First-principles data

compound; case; theory; remark; result
an isolated pair of neutral Be and Sc atoms; lowest electronic state found, relative to the separate atoms; scalar-relativistic Hartree-Fock; not checked against measurements; "interaction energy (0.07 Å apart) 10730.2 eV; interaction energy (0.1 Å apart) 6357.4 eV; interaction energy (0.125 Å apart) 4486.4 eV; interaction energy (0.15 Å apart) 3333.6 eV; interaction energy (0.2 Å apart) 2018.7 eV; interaction energy (0.25 Å apart) 1300.7 eV"
Be + Ta system (two neutral atoms in free space); lowest-energy state found, with respect to the isolated atoms; scalar-relativistic Hartree-Fock; not checked against measurements; "interaction energy (0.15 Å apart) 8660.8 eV; interaction energy (0.2 Å apart) 4773.4 eV; interaction energy (0.25 Å apart) 2891.5 eV; interaction energy (0.3 Å apart) 1884.5 eV; interaction energy (0.35 Å apart) 1286.0 eV; interaction energy (0.4 Å apart) 900.9 eV"
Na + Hf system (two neutral atoms in free space); lowest-energy state found, with respect to the isolated atoms; scalar-relativistic PBE0; "not checked against measurements; lacks spin-orbit coupling, which matters here"; "interaction energy (2.6 Å apart) 0.157 eV; interaction energy (2.8 Å apart) -0.131 eV"
Al + Mo system (two neutral atoms in free space); lowest-energy state found, with respect to the isolated atoms; scalar-relativistic ωB97M-V; not checked against measurements; "interaction energy (1.8 Å apart) 2.490 eV; interaction energy (2 Å apart) 0.633 eV; interaction energy (2.2 Å apart) -0.429 eV; interaction energy (2.4 Å apart) -1.035 eV"
an isolated pair of neutral Ti and Re atoms; lowest electronic state found, relative to the separate atoms; scalar-relativistic CCSD(T); not checked against measurements; "interaction energy (0.4 Å apart) 4218.5 eV; interaction energy (0.45 Å apart) 2945.6 eV; interaction energy (0.5 Å apart) 2110.3 eV; interaction energy (0.6 Å apart) 1153.3 eV; interaction energy (0.7 Å apart) 652.5 eV; interaction energy (0.8 Å apart) 371.1 eV"
Ca + Nb system (two neutral atoms in free space); lowest-energy state found, with respect to the isolated atoms; scalar-relativistic LDA; not checked against measurements; "interaction energy (0.25 Å apart) 8703.0 eV; interaction energy (0.3 Å apart) 5750.2 eV; interaction energy (0.35 Å apart) 3982.9 eV; interaction energy (0.4 Å apart) 2747.5 eV; interaction energy (0.45 Å apart) 1960.3 eV; interaction energy (0.5 Å apart) 1444.5 eV"
Mn + Rh system (two neutral atoms in free space); lowest-energy state found, with respect to the isolated atoms; scalar-relativistic Hartree-Fock; not checked against measurements; "interaction energy (1.2 Å apart) 46.10 eV; interaction energy (1.3 Å apart) 31.05 eV; interaction energy (1.4 Å apart) 21.38 eV; interaction energy (1.5 Å apart) 14.73 eV; interaction energy (1.6 Å apart) 10.24 eV; interaction energy (1.8 Å apart) 5.119 eV"
an isolated pair of neutral V and Cs atoms; lowest electronic state found, relative to the separate atoms; scalar-relativistic LDA; not checked against measurements; "interaction energy (1.3 Å apart) 50.37 eV; interaction energy (1.4 Å apart) 33.34 eV; interaction energy (1.5 Å apart) 21.98 eV; interaction energy (1.6 Å apart) 14.31 eV; interaction energy (1.8 Å apart) 5.596 eV; interaction energy (2 Å apart) 1.748 eV"
Ir + Pb system (two neutral atoms in free space); lowest-energy state found, with respect to the isolated atoms; scalar-relativistic LDA; not checked against measurements; "interaction energy (1 Å apart) 369.0 eV; interaction energy (1.1 Å apart) 234.9 eV"
Rh + Xe system (two neutral atoms in free space); lowest-energy state found, with respect to the isolated atoms; scalar-relativistic LDA; not checked against measurements; "interaction energy (2.4 Å apart) -1.188 eV; interaction energy (2.6 Å apart) -1.136 eV"
an isolated pair of neutral As and Rh atoms; lowest electronic state found, relative to the separate atoms; scalar-relativistic r²SCAN; not checked against measurements; "interaction energy (1.3 Å apart) 37.08 eV; interaction energy (1.4 Å apart) 21.34 eV; interaction energy (1.5 Å apart) 11.48 eV; interaction energy (1.6 Å apart) 5.325 eV; interaction energy (1.8 Å apart) -0.665 eV; interaction energy (2 Å apart) -2.416 eV"
Rh + Os system (two neutral atoms in free space); lowest-energy state found, with respect to the isolated atoms; scalar-relativistic LDA; not checked against measurements; "interaction energy (0.9 Å apart) 394.3 eV; interaction energy (1 Å apart) 234.2 eV"
Ga + Te system (two neutral atoms in free space); lowest-energy state found, with respect to the isolated atoms; scalar-relativistic MP2; not checked against measurements; "interaction energy (1.4 Å apart) 28.09 eV; interaction energy (1.5 Å apart) 17.41 eV; interaction energy (1.6 Å apart) 10.22 eV; interaction energy (1.8 Å apart) 2.114 eV; interaction energy (2 Å apart) -1.381 eV; interaction energy (2.2 Å apart) -2.642 eV"
an isolated pair of neutral Sr and Pd atoms; lowest electronic state found, relative to the separate atoms; scalar-relativistic MP2; not checked against measurements; "interaction energy (1.8 Å apart) 1.879 eV; interaction energy (2 Å apart) -0.875 eV; interaction energy (2.2 Å apart) -1.810 eV"
an isolated pair of neutral Na and Pb atoms; lowest electronic state found, relative to the separate atoms; scalar-relativistic ωB97M-V; "not checked against measurements; lacks spin-orbit coupling, which matters here"; "interaction energy (0.9 Å apart) 187.0 eV; interaction energy (1 Å apart) 120.8 eV; interaction energy (1.1 Å apart) 78.02 eV; interaction energy (1.2 Å apart) 51.00 eV; interaction energy (1.3 Å apart) 33.88 eV; interaction energy (1.4 Å apart) 22.88 eV"
Mo + Pt system (two neutral atoms in free space); lowest-energy state found, with respect to the isolated atoms; scalar-relativistic Hartree-Fock; "not checked against measurements; lacks spin-orbit coupling, which matters here"; "interaction energy (1.1 Å apart) 153.1 eV; interaction energy (1.2 Å apart) 95.43 eV; interaction energy (1.3 Å apart) 59.98 eV; interaction energy (1.4 Å apart) 38.15 eV; interaction energy (1.5 Å apart) 24.43 eV; interaction energy (1.6 Å apart) 16.01 eV"
Na + Sr system (two neutral atoms in free space); lowest-energy state found, with respect to the isolated atoms; scalar-relativistic CCSD(T); not checked against measurements; "interaction energy (0.7 Å apart) 300.7 eV; interaction energy (0.8 Å apart) 185.9 eV; interaction energy (0.9 Å apart) 122.0 eV; interaction energy (1 Å apart) 84.06 eV; interaction energy (1.1 Å apart) 59.64 eV; interaction energy (1.2 Å apart) 42.68 eV"
an isolated pair of neutral Se and Ir atoms; lowest electronic state found, relative to the separate atoms; scalar-relativistic MP2; "not checked against measurements; lacks spin-orbit coupling, which matters here"; "interaction energy (1.1 Å apart) 127.8 eV; interaction energy (1.2 Å apart) 78.02 eV; interaction energy (1.3 Å apart) 46.68 eV; interaction energy (1.4 Å apart) 26.90 eV; interaction energy (1.5 Å apart) 14.36 eV; interaction energy (1.6 Å apart) 6.466 eV"
an isolated pair of neutral Li and Mg atoms; lowest electronic state found, relative to the separate atoms; scalar-relativistic ωB97M-V; not checked against measurements; "interaction energy (1.2 Å apart) 9.073 eV; interaction energy (1.3 Å apart) 7.140 eV; interaction energy (1.4 Å apart) 5.693 eV; interaction energy (1.5 Å apart) 4.557 eV; interaction energy (1.6 Å apart) 3.643 eV; interaction energy (1.8 Å apart) 2.314 eV"
Mg + Se system (two neutral atoms in free space); lowest-energy state found, with respect to the isolated atoms; scalar-relativistic LDA; not checked against measurements; "interaction energy (1.8 Å apart) -0.407 eV; interaction energy (2 Å apart) -2.182 eV; interaction energy (2.2 Å apart) -2.670 eV"
an isolated pair of neutral P and W atoms; lowest electronic state found, relative to the separate atoms; scalar-relativistic MP2; "not checked against measurements; lacks spin-orbit coupling, which matters here"; "interaction energy (1.6 Å apart) 3.538 eV; interaction energy (1.8 Å apart) -2.141 eV; interaction energy (2 Å apart) -3.413 eV"
Pd + I system (two neutral atoms in free space); lowest-energy state found, with respect to the isolated atoms; scalar-relativistic CCSD(T); not checked against measurements; "interaction energy (1 Å apart) 277.3 eV; interaction energy (1.1 Å apart) 176.1 eV; interaction energy (1.2 Å apart) 111.6 eV; interaction energy (1.3 Å apart) 70.98 eV; interaction energy (1.4 Å apart) 44.79 eV; interaction energy (1.5 Å apart) 27.87 eV"
Na + Fe system (two neutral atoms in free space); lowest-energy state found, with respect to the isolated atoms; scalar-relativistic CCSD(T); not checked against measurements; "interaction energy (1 Å apart) 52.47 eV; interaction energy (1.1 Å apart) 33.35 eV; interaction energy (1.2 Å apart) 21.45 eV; interaction energy (1.3 Å apart) 14.31 eV; interaction energy (1.4 Å apart) 9.461 eV; interaction energy (1.5 Å apart) 6.329 eV"
an isolated pair of neutral Na and Tc atoms; lowest electronic state found, relative to the separate atoms; scalar-relativistic ωB97M-V; not checked against measurements; "interaction energy (1.1 Å apart) 55.26 eV; interaction energy (1.2 Å apart) 36.86 eV; interaction energy (1.3 Å apart) 24.30 eV; interaction energy (1.4 Å apart) 15.87 eV; interaction energy (1.5 Å apart) 10.56 eV; interaction energy (1.6 Å apart) 7.221 eV"